Computed values

transition-state theory on rev-vdW-DF2//r2SCAN+rVV10 run on a-Si₃N₄ slab terminated by NH₂ (4.3 nm⁻²) and NH (4.3 nm⁻²), reaction N-H* + WCl5 → N-WCl4* + HCl, 1.16 nm² slab cell, gas phase at 10 Pa (remark: this method missed its lab check on sticking probabilities; its edge-sharing tetrahedra may be unusually reactive; one patch of a glass that a learned potential made; other bonds change too; the slab has a lower form) finished: log10 of the reverse rate constant in s⁻¹ (250 °C) = 5.6, log10 of the reaction probability per collision (250 °C) = 0.0
rev-vdW-DF2 run on the reaction Ru(Me-amd)(CO)2* → Ru(CO)2* + Me-amd* on Ru(0001), Me-amd: N,N'-dimethylacetamidinate (remark: this method missed its lab check; DFT didn't follow the whole path) finished: activation barrier from the adsorbed reactant = 1.16 eV
r2SCAN+rVV10 run on Lu-doped layered hexagonal Al₀.₆₇Sc₀.₃₃N (4.17% of cation sites, layers held flat), relaxed lattice parameters and positions (zero stress), one Al₃₀Sc₁₆Lu₂N₄₈ SQS, no configurational averaging finished: volume per cation site = 22.28 Å³, c/a ratio = 1.252
HSE06 on r2SCAN geometries run on InGaZnO₄ (R3m) containing 3.1×10²¹ cm⁻³ of Zr_In defects (25% of In sites), crystal with separate Ga and Zn layers, neutral dopants in a periodic supercell, undoped r2SCAN lattice parameters, without SOC (remark: not checked against measurements) finished: Fermi level above the conduction band edge (undoped host with as many electrons in jellium) = 2.116 eV
RPBE on rescaled r2SCAN geometries run on Ta₂C (tantalum hemicarbide) in P3̄m1, V_Ta–H complex, H coordinated by 3 Ta (remark: not checked against measurements) finished: binding energy of interstitial H to the vacancy (positive if they attract, without zero-point energy) = 0.77 eV, binding energy of interstitial H to the vacancy (positive if they attract, with zero-point energy from r2SCAN) = 0.81 eV
CCSD(T)//ωB97X-D3(BJ) run on the gas-phase protolysis AlH(CH3)2 + HI → Al(CH3)2I + H2 finished: reaction enthalpy at 298 K = -149.6 kJ/mol
HSE06-D3(BJ)//r2SCAN+rVV10 run on a-HfO₂ with 6.7 F/nm², full inhibitor layer of aniline (bound by aniline → aniline*), grafting density 3.3 molecules/nm², 1.19 nm² simulation cell (remark: r2SCAN+rVV10 missed its lab check on layers' densities and losses; one patch of a glass that a learned potential made; the slab has a lower form) finished: mean reaction energy per molecule = -1.50 eV, reaction energy of putting back the most weakly held molecule = -1.13 eV
r2SCAN with HSE06 band edges run on HfZrO₄ (HZO) in Cmmm, Si(O), occupying the 4g lattice site, which has 1 hafnium and 2 zirconium nearest neighbours at 2.10 Å on average (remark: an unsure finite-size correction; such peaks were too low in GaN) finished: emission peak if radiative (electron capture at charge +5) = 0.95 eV
r2SCAN+rVV10 with HSE06 band edges run on wurtzite cadmium sulfide in P6₃mc, Na(Cd), at the chemical-potential limit giving the lowest formation energy, Δμ(Na) = -1.99 eV, Δμ(Cd) = -1.49 eV (elemental references) (remark: not checked against measurements) finished: formation energy with Fermi level at valence band top (charge +1) = 1.50 eV, formation energy with Fermi level at valence band top (charge 0) = 1.54 eV, formation energy with Fermi level at valence band top (charge -1) = 1.85 eV, formation energy with Fermi level in mid gap = 0.74 eV
DFT-PBEsol run on α-MoSi2 in I4/mmm (remark: not checked against measurements) finished: Fermi surface area summed over both spins = 5.96 Å⁻², mean Fermi velocity = 6.16 ×10⁵ m/s, density of states at the Fermi level = 0.0819 states/(eV atom)
LC-ωPBE + transition-state theory with a kT/h prefactor run on Si DB with Si_2O backbonding near the interface of HfO₂/SiO₂/Si(001), 0.6 Å into the Si from interface 1, the upper (001) face of Si against SiO2, total charge 0, reaction: Si• + HCl → Si-Cl + H (remark: one path at one site in one model; the released atom ends up bonded, not free; not checked against measurements) finished: log10 of the zero-point-corrected forward rate per second (at 125 °C) = 6.4, log10 of the zero-point-corrected forward rate per second (at 400 °C) = 9.3
r2SCAN+rVV10 run on ZnTe in F-43m, Ta on Zn's site finished: Bader charge of the Ta atom (defect charge +2) = 1.40 e, Bader charge of the Ta atom (defect charge +1) = 1.24 e, Bader charge of the Ta atom (defect charge 0) = 1.03 e, Bader charge of the Ta atom (defect charge -1) = 1.06 e
r2SCAN + a wind-force scattering model run on Au (gold) in Fm3̄m, Mg solute–vacancy exchange jump into a neighboring Au site, jump vector (0, 0.5, 0.5) in fractional coordinates, jump length 2.92 Å (remark: this method missed its lab check; the calculated sign isn't robust) finished: electron-wind coefficient K, the wind's effective charge times the resistivity (negative if pushed along the electron flow) (current along the jump) = -5 μΩ cm
HSE06 on r2SCAN geometries run on a-In–Ga–Zn–O with cation ratio In:Ga:Zn = 1:1:4, H atom (of a hydroxyl; nearest O at 1.004 and 1.61 Å; its O has In at 2.27 Å (which has 6 O), In at 2.32 Å (6 O), In at 2.44 Å (5 O)) at interstitial H (charge -1; as a hydroxyl; nearest metals Ga at 2.5 Å, In at 2.5 Å, In at 2.6 Å, In at 2.7 Å and Zn at 2.8 Å) (remark: such values missed their lab check, which had only other elements; a learned potential made the glass; it may ionize in a larger cell; metals trap two of the electrons, and in HSE06 such forms are almost never as stable as charge +1; includes a lasting rearrangement of the glass) finished: quadrupole coupling C_Q of ²H = 0.180 MHz, field-gradient asymmetry η = 0.09
DFT-HSE06 run on alpha-alumina in R3̄c, Nᵢ, energetically preferred configuration in each charge state (remark: the same atoms are lower as another defect; a doubtful state; not checked against measurements) finished: transition level above the valence band top at a hydrostatic volume change of -1.5% (-1/-3) = 5.990 eV, transition level above the valence band top at a hydrostatic volume change of +1.5% (-1/-3) = 5.783 eV, transition level above the valence band top at -2% biaxial strain in the (001) plane (-1/-3) = 6.092 eV, transition level above the valence band top at +2% biaxial strain in the (001) plane (-1/-3) = 5.474 eV, transition level above the valence band top at -1% strain under uniaxial stress along [100] in the most favourable orientation (-1/-3) = 5.925 eV, transition level above the valence band top at +1% strain under uniaxial stress along [100] in the most favourable orientation (-1/-3) = 5.825 eV
transition-state theory on HSE06-D3(BJ)//r2SCAN+rVV10 run on a-WO₃ with 4.1 OH/nm² (W native oxide model), bis(acetylacetonato)dioxomolybdenum adsorbed, A = 1.46 nm² per cell (remark: not checked against measurements; one patch of a glass that a learned potential made) finished: Arrhenius activation energy of molecular desorption (250 °C) = 1.41 eV, log10 of the rate constant of molecular desorption in s⁻¹ (150 °C) = 2.8, log10 of the rate constant of molecular desorption in s⁻¹ (250 °C) = 6.1, log10 of the rate constant of molecular desorption in s⁻¹ (350 °C) = 8.3, log10 of the rate constant of molecular desorption in s⁻¹ (450 °C) = 9.8